Task: estimate the PBEsol on r2SCAN geometries result for the recoil ejection of SiF from the surface of (100) face of silicon, 2×1 reconstructed and covered with one chlorine per dimer atom, after 6.8 chlorine atoms per square nanometer are swapped for fluorine (kick along the outward normal to the group SiF as a whole, which has 3 Si-Si bonds to the surface and whose Si lies 1.51 Å below the highest atom, 1.18 nm² cell at 0 K) (remark: the same calculation in r2SCAN missed its lab check on differences between elements' cohesive energies).
Answer: E$_{removal}$ (neutral SiF to infinite separation, unrelaxed) 6.13 eV